Q: What does PET-OMat-S (machine-learned potential) give for the Y₃MnAl₃Ge₂ (101̄0) surface (space group P6̄2m) (6.0 Å film) (remark: not the ground state)?
A: The surface energy is 1.19 J/m2.

Task: estimate the r2SCAN meta-GGA result for Cs₂AlF₅ (space group P4/mmm).
Answer: lattice constant a 6.589 Å and lattice constant c 3.840 Å

Q: What does HSE06 hybrid DFT give for the Sc₂InAlN₄ (110) surface (space group P4/mmm) (8.9 Å film)?
A: The calculated band gap is 1.50 eV.

Task: estimate the r2SCAN meta-GGA result for Sc₂Mo₂BC₂ (space group P1).
Answer: density 5.588 g/cm³, mean distance to the nearest neighbour 2.143 Å, lattice constant a 5.755 Å, lattice constant b 6.394 Å, lattice constant c 6.405 Å and mean distance from C to its 2 nearest neighbours 2.062 Å

Q: What does WC give for the (010) surface of Ag3Zn2F8 (space group C2/m) (9.6 Å film)?
A: The work function is 6.60 eV.

Task: estimate the HSE06 hybrid DFT result for the In₄GaAsSb₄ (112̄0) surface (space group R3m) (6.7 Å film).
Answer: calculated smallest direct gap 1.028 eV

Task: estimate the MGGAC result for strontium substituting for calcium in a sheet of CaHI (12.5% Sr).
Answer: electron affinity 2.37 eV

Task: estimate the r2SCAN meta-GGA result for the IrRh₂Al₃ (110) surface (space group P4/mmm) (8.4 Å film).
Answer: mean distance to the nearest neighbour 2.533 Å, distance between the film's outermost nuclei 6.491 Å and shortest distance between two atoms 2.491 Å

Task: estimate the GGA-PBEsol result for Cu substituting for Ir in Zr3Fe2Ir (space group P4/mmm) (1 in 4).
Answer: lattice constant a 3.172 Å, lattice constant c 9.554 Å, mean distance from the doped site to its 8 nearest neighbours 2.793 Å and change in volume per atom -0.505 %

Q: What does r2SCAN meta-GGA give for a neutral oxygen monovacancy (site 4 of 10) in Li₆CuB₄O₁₀ (space group P1) (42-atom cell)?
A: The net spin moment of the cell is 0.000 μB and the largest spin moment on one atom is 0.000 μB.

Task: estimate the r2SCAN+SOC result for Sr₂PdAg₃Zn₄ (space group P4̄m2).
Answer: formation energy -0.29 eV/atom

In experiments on GaN (F-43m), the band gap is 3.28 eV (zincblende, 0 K).
Task: estimate the TASK result for zinc-blende GaN.
Answer: calculated widest gap near the Fermi level 2.775 eV and calculated gap between filled and empty levels 2.775 eV

Task: estimate the GGA-PBEsol result for a neutral Bi-on-La antisite (site 2 of 2) in La2BiFeO6 (space group R3) (30-atom cell, from the pure elements).
Answer: formation energy 5.34 eV

Task: estimate the DFT-LDA result for silver substituting for palladium in PdAl₂ (space group Pnma) (1 in 8).
Answer: density of states within about 0.4 eV of the Fermi level 0.251 states/eV per atom

Task: estimate the B3LYP result for In₂Si₂O₇ (space group C2/m).
Answer: calculated band gap 5.03 eV

Q: What does GGA-PBEsol give for lead substituting for gallium in Heusler FeCo₂Ga (1 in 8)?
A: The lattice constant a is 5.688 Å, the mean distance from the doped site to its 8 nearest neighbours is 2.553 Å and the change in volume per atom is 2.736 %.

Q: What does vdW-DF3-opt2 give for the CdHg₂Zn₂Te₅ (100) surface (space group I4̄m2) (6.7 Å film) (remark: doubtful: it includes the strain energy of another functional's geometry)?
A: The surface energy is 0.33 J/m2.

Q: What does MACE-MPA-0+D3(BJ) (machine-learned potential) give for the (100) surface of SrSeO3 (space group Pnma) (6.2 Å film)?
A: The surface energy is 0.45 J/m2.

Q: What does SCAN give for a neutral silicon-on-tellurium antisite defect in Sc₅Si₂Te (space group Fmmm) (32-atom cell, from the pure elements) (remark: doubtful: it includes the strain energy of another functional's geometry)?
A: The formation energy is 0.67 eV.

Q: What does rev-vdW-DF2 give for Mg₂Cu₄Si₂S₂SbTe₅ (space group P1) (far pair) (remark: doubtful: it includes the strain energy of another functional's geometry)?
A: The interaction energy of the pair (negative for attraction) is -0.043 eV.

Task: estimate the PET-MAD-S 1.6 (machine-learned potential) result for W substituting for Mo (site 1 of 2) in Hg2Mo2O7 (space group P-1) (1 in 8).
Answer: substitution energy -0.83 eV

Q: What does r2SCAN meta-GGA give for CdZn₃SeS₂Te (space group Imm2)?
A: The formation energy is -0.76 eV/atom.

Q: What does WC give for AgAlSeS (space group I212121) (remark: doubtful: it includes the strain energy of another functional's geometry)?
A: The energy of mixing from AgAlS2 and AgAlSe2 in the I-42d structure is 4.524 meV/atom.

Q: What does SOGGA11 give for rhodium substituting for gallium (6-fold site) in monoclinic Ga₂O₃ (1 in 12) (remark: doubtful: it includes the strain energy of another functional's geometry)?
A: The substitution energy is 3.02 eV.